Calculated properties

Within G0W0@ωB97X-D3(BJ)//ωB97X-D3(BJ), gaseous PEt3 (name: triethylphosphine) is found to have a binding energy of occupied level 1 (counted from the highest, with levels of like energy grouped) of 8.5 eV, a binding energy of occupied level 2 (counted from the highest, with levels of like energy grouped) of 10.8 eV, a binding energy of occupied level 3 (counted from the highest, with levels of like energy grouped) of 12.5 eV, a binding energy of occupied level 4 (counted from the highest, with levels of like energy grouped) of 12.9 eV, a binding energy of occupied level 5 (counted from the highest, with levels of like energy grouped) of 13.1 eV and a binding energy of occupied level 6 (counted from the highest, with levels of like energy grouped) of 13.8 eV.